crystal; space group; functional; formation enthalpy [eV/atom]; observed
LaCmAu2; P21/m; r2SCAN meta-GGA; -0.84; -
Ni2ScNbO6; R3; r²SCAN+U; -2.53; -
In2SeS; P3m1; optB86b-vdW; -0.40; -
LiNbO3-type MgTiO3; R3c; r2SCAN meta-GGA; -3.22; MgTiO3 (R-3): formation enthalpy -3.2619 eV/atom
Fe3O3(PO4)·3H2O; P1; r²SCAN+U+rVV10; -1.50; -
La2MnIrN4; C2/c; r2SCAN meta-GGA; -0.98; -
BaSrAuN; Cmcm; r²SCAN+rVV10; -0.76; -
ScWAs3; Cm; r²SCAN+rVV10; -0.61; -
TaNiB; P-62m; r2SCAN meta-GGA; -0.60; -
AgAlTi2O6; Pnma; r2SCAN meta-GGA; -2.76; -
Al3TcO6; P2/c; r2SCAN meta-GGA; -2.76; -
La2Mg2Te5; Pmc2_1; r²SCAN+rVV10; -1.47; -
K5Ti6Te12; C2/m; r²SCAN+rVV10; -1.01; -
Bi2Ge2S5; Pc; r²SCAN+rVV10; -0.38; -
SnMo2O6; Pmn21; r²SCAN+U+rVV10; -2.03; -
BaLa2Re4O12; Pm; HSE06 hybrid DFT; -2.14; -